Calculated properties

Formula, Space group, Case, Functional, Remark, Result
Ga6NP2As3, C2, "neutral H interstitial, 36-atom cell, from the pure elements", PBEsol, -, formation energy 0.55 eV
Cu4ZnHgGe2S2Se6, Cm, -, SCAN+rVV10, -, calculated band gap 0.00 eV
LaNi4Ge2, I4/mcm, "(101) facet, thickness t = 10.5 Å", PBEsol, -, surface energy 1.63 J/m²
LaScO3, P21/m, -, HSE06, -, lattice constant a 6.137 Å; lattice constant b 3.994 Å; lattice constant c 6.774 Å
Hf5In3, -, "(110)-oriented film, ~11 Å thick ({100} of the parent cubic lattice)", r2SCAN, -, work function 4.00 eV
LuCuAl, P31m, "neutral Al-on-Cu antisite (6-fold site), 27-atom cell", PBEsol, -, density of states within about 0.4 eV of the Fermi level 0.432 states/eV per atom
Fe4Pt3Ni, P4/mmm, -, PBEsol+DMFT, -, largest lasting moment of a d shell in the paramagnet 2.627 μB; largest instantaneous moment of a d shell 2.842 μB
IrCo2Pt, R-3m, "(11-20) surface, 4.0 Å film", PBEsol, doubtful, spin polarisation near the Fermi level -39.98 %
ordered Cd0.6Zn0.4Te, Cm, "(010) facet, thickness t = 6.7 Å", PET-OMAD-S (machine-learned potential), -, surface energy 0.29 J/m²
Ca2NiC2, P-3m1, "neutral Ni vacancy, 30-atom cell, from the pure elements", r²SCAN+rVV10, -, formation energy 1.67 eV
NiCu2Al2, R3m, "Sn dopant on an Al site (next to 6 Al and 6 Cu), 1 of 14 replaced", HSE06, doubtful, substitution energy 1.12 eV
MgSc2Br6, C2/m, "two-dimensional crystal, 1L", rVV10, -, work function 3.85 eV
YNi2Al3, P6/mmm, "neutral Y vacancy (18-fold site), 36-atom cell, from the pure elements", r2SCAN, -, formation energy 4.35 eV
Cd2In2O5, R3m, "neutral Cd interstitial, 36-atom cell", r2SCAN, -, largest shift of a host atom 1.270 Å
SrRhO6I, P312, "neutral Cu at an interstitial site, vs. pure elements, 27 atoms/cell", HSE06, doubtful: it includes the strain energy of another functional's geometry, formation energy 3.07 eV
SrIr2Si2, -, "(100)-oriented film, ~8 Å thick, indexed on the ordered crystal's axes, outermost Ir replaced by Ru", TASK, -, work function 3.17 eV